Computed values

When a surface O atom (bonded to 4 La; 3.4 Å below the adsorbate-free surface's top heavy atom) beside reacted SiCl4 (split into Cl3Si (on O) and Cl (on La)) on hydroxylated hexagonal La2O3(0001), with 10.0 OH per nm² (coverage 0.83 per nm²) is calculated with r2SCAN on r2SCAN+rVV10 geometries (remark: one of several forms of this termination; the surface is metastable, as it has a lower form; other products may be lower), the ground-state q_Bader(O) is -1.41 e.
When W in an interstitial position in wurtzite gallium mononitride (charge +1, spin 1/2, about Cs symmetry, nucleus: Ga with 4 N at 1.89 to 1.98 Å and 1 W at 2.57 Å, 2.57 Å from the atom with the most spin) is calculated with r2SCAN on HSE06 geometries (remark: the isotropic part lacks core polarization; in a test radical the isotropic part was over 25% off the all-electron value), the isotropic hyperfine parameter a(⁶⁹Ga) is -41.9 MHz and the ⁶⁹Ga anisotropic hyperfine parameter b (A∥ = a + 2b) is 2.98 MHz.
When C on O's site next to N on O's site in HfO2 (Pca21) (in its lowest form at each charge) is calculated with r2SCAN (remark: not checked against measurements), the min eig(P_ij), elastic dipole tensor, q = +1, E_F − E_VBM = 0 (positive for expansion) is -7.5 eV, the median eigenvalue of P_ij for q = +1 and E_F = E_v (positive = lattice expansion) is 8.8 eV and the highest principal component of the elastic dipole tensor, P_max (charge state +1, Fermi level at the valence band maximum, positive for expansion of the host) is 19.4 eV.
When migration of the Sn(Al)–V(Al) pair in zinc-blende aluminium arsenide (path: the lowest for long-range travel, charge -2) is calculated with HSE06 (remark: a rival form or path lies close; not checked against measurements), the lowest principal value of the elastic dipole difference, saddle point minus orientation-averaged ground state (positive = expansive) is -5.2 eV, the intermediate principal value of the saddle-point elastic dipole tensor relative to the orientation-averaged ground state (positive = expansive) is -1.0 eV and the max. principal value of the migration dipole tensor, transition state minus orientational average of the ground state (> 0 for expansion) is 4.0 eV.
We ran a mean-field microkinetic model on rev-vdW-DF2 (worse than guessing on published processes) on thermal ALD, Ni(EtCp)2/H2O, Ni on Ni(111) (doses: 10 Pa for 2 s then 100 Pa for 10 s, with 5 s purges) (remark: this model missed its lab check; may miss an oxide, with no Hubbard U; the model has no sink for the precursor's carbon, so any that stays limits growth; no growth of Ni, with solid C favoured; that may be false, as this functional puts deposition too far uphill) and found that its net Ni loading per cycle at T = 100 °C is 0.00 atoms/nm² and its net Ni loading per cycle at T = 200 °C is 0.00 atoms/nm².
When an O atom (bonded to 1 In and 2 Ga; 2.58 Å from the defect) at an O vacancy holding two H (charge 0; as two H on metals; the missing O was bonded to 2 In, 1 Ga and 1 Zn; nearest metals In at 2.0 Å, Ga at 2.3 Å, Zn at 2.6 Å, In at 2.6 Å and Zn at 3.5 Å) in amorphous InGaZnO4 with a low mass density of 4.75 g cm⁻³ is calculated with r2SCAN (remark: not checked against measurements; a learned potential made the glass; includes a lasting rearrangement of the glass; with the core hole its sign may differ), the O 1s binding energy shift in the initial-state approximation, relative to the O mean in the pristine film is 0.29 eV and the initial-state O 1s core-level binding energy shift relative to the same atom in the defect-free structure is 0.29 eV.
We ran transition-state theory on RPBE//r2SCAN+rVV10 on the reaction Si3H8(g) + H* → SiH3* + Si2H6(g) (exchange with a surface group; the molecule's Si atom gives one of its own H atoms to the leaving group, and takes the surface's) at a surface Si atom on H-terminated Si(001)-(2×1) under +1.5% biaxial strain (slab model with a 2.44 nm² lateral cell) (remark: not checked against measurements) and found that its base-10 logarithm of the per-site rate (s⁻¹, per free site) of barrier crossing from the gas at 1 Torr and 400 °C is -14.3, its base-10 logarithm of the per-site rate (s⁻¹, per free site) of barrier crossing from the gas at 1 Torr and 600 °C is -10.6, its base-10 logarithm of the per-site rate (s⁻¹, per free site) of barrier crossing from the gas at 1 Torr and 800 °C is -8.2 and its base-10 logarithm of the per-site rate (s⁻¹, per free site) of barrier crossing from the gas at 1 Torr and 1000 °C is -6.6.
We ran RPBE//r2SCAN+rVV10 on the reaction Hf* + 4 F* + NH3(g) → Hf vacancy + HfF3(NH2)(g) + HF(g) at a top Hf atom (originally bonded to 6 F) on HfF4(100) (periodic surface cell, 1.52 nm² in area) (remark: r2SCAN+rVV10 missed its lab check on which materials etch) and found that its overall ΔE per removed atom is 1.99 eV.
We ran one-shot HSE06 on r2SCAN+rVV10 orbitals and geometries on a free-standing (011) film of 8 cation layers cut from monoclinic (P21/c) Hf0.5Zr0.5O2 (Hf and Zr in alternate planes, with 1 HF taken up on each face per 38 Å² cell) (remark: this method missed its lab check; sensitive to the arrangement of H; the k-mesh can miss a band edge) and found that its IP (bulk VBM, higher-vacuum-level side) is 8.36 eV and its bulk-referenced ionization potential on the side with the lower vacuum level is 8.29 eV.
When a metal with a share of the trapped electrons at interstitial H (charge -1; with two electrons trapped on metals) in amorphous InGaZnO_x (In/Ga/Zn molar ratio 4/1/1) is calculated with LAK on r2SCAN geometries (remark: such values missed their lab check, which had only other elements; a learned potential made the glass; some sites may ionize in a larger cell; some sites aren't minima in HSE06; most sites include a lasting rearrangement of the glass; most sites are probably less stable than at charge +1), the average absolute ¹¹⁵In quadrupole coupling constant C_Q for the 9 sites where In is bonded to 5 O is 215 MHz.
When substitutional Gd on the Mg site in ordered Mg0.5Zn0.5Se (P-4m2) (ordered alloy phase, chemical potential of gadolinium set to 0 eV and of magnesium to 0 eV, measured from their elemental values) is calculated with r2SCAN+rVV10 with HSE06 band edges (remark: the guest's 4f shell is frozen; not checked against measurements), the defect formation energy at the valence band maximum (q = +1) is -2.30 eV, the defect formation energy at the valence band maximum (q = -1) is 3.82 eV and the defect formation energy at mid-gap is -0.83 eV.
When the aqueous-phase attack of the OH⁻ ion that cleaves the Si–N bond of Si(OH)3-NHSiH3 (a cluster representing silicon nitride) (no additional explicit waters, 1 M etchant, associative pathway) is calculated with LC-ωPBE-D3(BJ)/SMD//B3LYP-D4 (remark: this method missed its lab check; the change with temperature is unreliable; with so few waters the barrier may be far off; ωB97M-V's Si-N barriers are far below those from measured etch rates), the log10 of the reaction rate per bond in 1/s from the Eyring equation at 80 °C with 1 M etchant is 1.0.
We ran HISS on substitutional Cr on the Ge site in tetragonal germanium(IV) oxide (M_tot = 2 μ_B at q = 0, M_tot = 3 μ_B at q = -1) (remark: this method missed its lab check) and found that its ε(0/1-) − E_v is 1.68 eV and its E_c − ε(0/1-) is 3.36 eV.
When a Hf atom (bonded to H and 4 Cl) of intact adsorbed HfCl4 on β-Si3N4(0001) with 6.0 Si-H and 6.0 NH per nm² (coverage 0.67 per nm²) is calculated with r2SCAN+rVV10, the bond distance R(Hf–H) is 2.27 Å, the shortest Hf-Cl bond distance is 2.31 Å, the longest Hf–Cl bond is 2.35 Å and the height h above the top non-H atom of the adsorbate-free slab is 3.3 Å.
When O on C's site next to S on C's site in C (Fd-3m) (charge +1, spin 1/2, about Cs symmetry, nucleus: S with 3 C at 1.68 to 1.72 Å, part of the defect, 2.71 Å from the atom with the most spin) is calculated with PBEsol on HSE06 geometries (remark: the isotropic part lacks core polarization), the ³³S hfcc a_iso is 32.8 MHz and the dipolar part T of the ³³S hyperfine tensor (A∥ = A_iso + 2T) is 2.20 MHz.
We ran LAK on r2SCAN geometries on AlN (P63mc) with C on 6.25% of the Al sites (3.0×10²¹ cm⁻³) (periodic array of neutral dopants, at the undoped r2SCAN lattice, site symmetry m, no spin-orbit coupling) (remark: not checked against measurements) and found that its calculated mean energy of the second-lowest majority-spin impurity band in the gap above the valence band edge is 2.95 eV, its calculated onset of the second-lowest majority-spin impurity band in the band gap above the VBM is 2.79 eV, its calculated E_top of the second-lowest majority-spin gap impurity band, referenced to E_V is 3.06 eV, its electron occupancy of the next-to-lowest majority-spin impurity band in the gap is 100 %, its on-site C contribution to the second-lowest majority-channel impurity band in the forbidden gap is 48 % and its percentage of the second-lowest-energy majority-spin dopant-induced gap band residing on atoms next to carbon is 33 %.
When an In atom (with a share of the trapped electrons; neighbours O at 2.14, 2.17 and 2.30 Å; nearest metal Zn at 2.74 Å; 1.99 Å from the defect) at an O vacancy with one H 3.0 Å away (charge -1; as H on metal; the missing O was bonded to 2 Ga and 1 Zn; the metals nearest to the vacant site are Zn at 1.8 Å, In at 2.0 Å, In at 2.5 Å, Ga at 3.3 Å and Ga at 3.5 Å) in amorphous InGaZnO_x (In/Ga/Zn molar ratio 2/3/1) is calculated with LAK ΔSCF on r2SCAN geometries (remark: not checked against measurements; a learned potential made the glass; metals trap two of the electrons, and in HSE06 such forms are almost never as stable as charge +1; includes a lasting rearrangement of the glass; without the cell's charged background, about 0.2 eV higher per unit of positive charge), the In 3d core-level binding energy shift relative to the In average in the defect-free film is -0.38 eV.
When the reaction CH3OH* → CH3* + OH* on Rh(211) precovered with 1.7 (MeCp) per nm² (slab area 1.78 × 10⁻¹⁴ cm² per cell) is calculated with r2SCAN+rVV10//rev-vdW-DF2 (remark: not checked against measurements; the layer has a lower arrangement that the search missed; the slab's lower magnetic state isn't used), the ΔE of reaction with adsorbates at infinite separation is -1.14 eV.
When (001)-oriented tetragonal P4mm PbTiO3 sandwiched between SrO-terminated SrRuO3(001) (bottom) and Ag(001) (top), with the electrodes shorted (slab of 17 cation planes, TiO2-terminated, cubic perovskite SrRuO3 and fcc Ag strained to fit the film, sharp single-domain model, P directed toward the bottom interface after spontaneous reversal of the starting upward P) is calculated with r2SCAN+rVV10 (remark: not checked against measurements; the top electrode is strained by up to 5.0%; sensitive to the k-mesh; carriers spilled into the film in r2SCAN+rVV10, so barriers and fields reflect a pinned band edge, not the interface), the electric displacement field (D) at the film midplane is 65.4 μC cm⁻².
When gaseous Sc(OMe) (name: methoxoscandium) is calculated with G0W0@ωB97X-D3(BJ)//ωB97X-D3(BJ) (remark: not checked against measurements), the E_B of occupied level 1 (numbered from the HOMO, degenerate levels grouped) is 6.1 eV, the E_B of occupied level 2 (numbered from the HOMO, degenerate levels grouped) is 10.9 eV, the E_B of occupied level 3 (numbered from the HOMO, degenerate levels grouped) is 15.3 eV, the E_B of occupied level 4 (numbered from the HOMO, degenerate levels grouped) is 15.5 eV, the E_B of occupied level 5 (numbered from the HOMO, degenerate levels grouped) is 22.0 eV and the E_B of occupied level 6 (numbered from the HOMO, degenerate levels grouped) is 30.1 eV.
We ran ωB97M-V/C-PCM//B3LYP-D4 on the aqueous-phase F⁻ attack that cleaves the Si–N bond of the SiN_x model cluster SiF3-N(SiH3)2 (1 further explicit water, etchant at 1 mol/L, associative path) (remark: this method missed its lab check; the change with temperature is unreliable; with so few waters the barrier may be far off; ωB97M-V's Si-N barriers are far below those from measured etch rates) and found that its log10 of the reaction rate per bond in 1/s from the Eyring equation at 80 °C with 1 M etchant is 2.1.
When interstitial O paired with Mn substituting for Mo in molybdenum (Im-3m) (108-site cell, d_pair = 3.24 Å, 2 host neighbors in common, CN(O–Mo) = 4) is calculated with r2SCAN (remark: the functionals find different magnetic states; this functional magnetizes the host in some of these cells, perhaps spuriously), the μ(Mn) is 3.50 Bohr magnetons and the μ(O) is 0.00 Bohr magnetons.
When an excess P atom in non-crystalline Ti38B25N37 (geometry-optimized from the largest cavities, site average) is calculated with PBEsol on r2SCAN geometries (remark: the same calculation in r2SCAN missed its lab check; a learned potential made the glass; some hops don't start from their lowest state; single hops understate the barrier to diffusion), the min E_m (single hop) is 1.41 eV and the transition-state solution energy for the easiest hop, relative to bulk phosphorus is 1.72 eV.
We ran r2SCAN on Si on Zr's site in a stack of amorphous ZrO2 between TiN(001) electrodes with 5.2 more O per nm² (2.5 Å from the electrode's outer plane at interface 1, at a site bonded to 1 N + 6 O, 8.6×10¹³ per cm²) (remark: one site in one model; includes a wider rearrangement of the stack; not checked against measurements) and found that its ΔE_f at E_F = E_F(electrode), w.r.t. Si and hcp-Zr is 2.97 eV.
When the reaction BH2OC(CH3)(CHC(CH3)(O))* → acac* + BH2* on Ir(100) (acac: acetylacetonate) is calculated with rev-vdW-DF2 (remark: this method missed its lab check; a bond is so stretched that an adsorbate may be little more than its pieces; a lower, chelated state may have been missed; the barrier may be far too high, as the path may not begin at the reactant's lowest pose; a reactant or product has no intact minimum; further bonds break past the saddle), the intrinsic activation energy of the surface step, from the adsorbed reactant is 1.35 eV.
We ran rev-vdW-DF2 on HCO on O/Ru(10-15) at an O precoverage of 8.9 atoms/nm² (slab area 1.35 × 10⁻¹⁴ cm² per cell) (remark: the layer rearranges into a higher form than its reference, and a lower one may exist; the search may have missed a lower arrangement of the layer) and found that its shortest C–Ru bond length between adsorbate and surface is 1.98 Å, its shortest O–Ru bond length between adsorbate and surface is 2.14 Å, its adsorbate C–H bond length is 1.11 Å and its adsorbate C–O bond length is 1.25 Å.
When the first transition state in the aqueous cleavage of the Ge-Ge bond of Ge(OH)3-GeH3 (a cluster model of germanium) by HF with H3O⁺ (3 further explicit waters, etchant at 1 mol/L, its parts already together, associative path; at this point: Ge-F forms and 2 H transfers) is calculated with B3LYP-D4/C-PCM, the Ge–Ge_LG distance (LG: leaving group) is 2.434 Å, the abs(ν_imag) is 186 1/cm, the incipient Ge–F bond length is 2.312 Å and the angle θ between the incipient bond and the bond to the leaving group (LG) is 83 °.
We ran r2SCAN on extra O atom at an interstitial site near the amorphous La2O3/amorphous SiO2 interface (2.0 Å into the amorphous SiO2 from interface 1, bonded to 1 La + 1 O + 1 Si at charge 0, bonded to 2 Si at charge -2) (remark: one site in one model; includes a wider rearrangement of the stack; not converged with the cell's size; the same calculation in HSE06 missed its lab check) and found that its thermodynamic charge-state transition energy (0/-2) measured from the valence band top of amorphous La2O3 is 0.23 eV.
When the reaction H2(g) + Cl* → H* + HCl(g) (exchange with a surface group; the molecule's H atom bonds to the surface group's Cl atom, and the rest of the molecule stays on the surface) at a surface In atom on mixed-dimer (2×4) reconstruction of otherwise bare InP(001) (H bonded to a neighbouring P, A = 2.77 nm² per cell) is calculated with transition-state theory on ωB97M-V//r2SCAN+rVV10 (remark: not checked against measurements), the base-10 logarithm of the per-site rate (s⁻¹, per free site) of barrier crossing from the gas at 1 Torr and 400 °C is -7.2, the base-10 logarithm of the per-site rate (s⁻¹, per free site) of barrier crossing from the gas at 1 Torr and 550 °C is -5.1 and the base-10 logarithm of the per-site rate (s⁻¹, per free site) of barrier crossing from the gas at 1 Torr and 700 °C is -3.7.
We ran r2SCAN+rVV10 on the band of the bend of OH bonded to Si (mixed with the Si-O stretch of OH bonded to Si; motion of the slab's own bonds; 5 modes per cell) at the reacting site after the step O-MoOCl3* + NH3 → O-MoOCl2(NH2)* + HCl (earlier: MoOCl4 binds at O-H and loses Cl as HCl) on (101)-oriented alpha-cristobalite SiO2 with 4.9 Q3 Si-OH surface sites per nm² (computational cell 1.6 nm² in area) (remark: such values missed their lab check in r2SCAN+rVV10; the product may have lower forms) and found that its ν̃_harm of the band's lowest-wavenumber component is 953 1/cm, its position of the band's highest-lying mode in the harmonic approximation is 998 1/cm, its harmonic frequency (E ⊥ surface) is 992 1/cm and its harmonic vibrational frequency (E ∥ surface) is 978 1/cm.
We ran r2SCAN on an In atom (with a share of the trapped electrons; neighbours O at 2.15, 2.17, 2.35 and 2.47 Å; nearest metal Zn at 2.82 Å; 6.72 Å from the defect) at interstitial H (charge -1; as a hydroxyl; nearest metals Zn at 2.5 Å, In at 2.5 Å, Zn at 2.5 Å, In at 2.9 Å and Zn at 3.1 Å) in a-In-Zn-O (cation ratio In:Zn = 2:1) (remark: a learned potential made the glass; it may ionize in a larger cell; metals trap two of the electrons, and in HSE06 such forms are almost never as stable as charge +1) and found that its Δn_s in the atomic sphere relative to the same atom without the defect is 0.19.
We ran r2SCAN on HSE06 geometries on Pt on Si's site in 3C-SiC (F-43m) (3C polytype, charge 0, spin 1, about Cs symmetry, nucleus: C with 4 Si at 1.88 to 1.89 Å, 4.78 Å from the atom with the most spin, mean of 4 alike) (remark: the ground state is unsure; in a test radical the isotropic part was over 25% off the all-electron value) and found that its ¹³C Fermi contact term a is 11.8 MHz and its axial component b of the carbon-13 hyperfine tensor (A∥ = a + 2b) is 1.53 MHz.